formula  symmetry  case  method  longest Y bond length in the first coordination shell [Å]  avg. transverse strain ε<sub>T</sub> [%]
YAlO<sub>3</sub> (yttrium aluminum oxide)  Pnma, No. 62  uniaxial [001] strain of +1%  DFT (PBEsol)  2.583  -0.291